Computed values

[GGA-PBEsol] CuGaSnSe4 (I-4), -2% biaxial strain in the (001) plane: calculated band gap = 0.18 eV [lab value: unstrained CuGaSnSe4 (tetragonal): band gap 1.42 eV]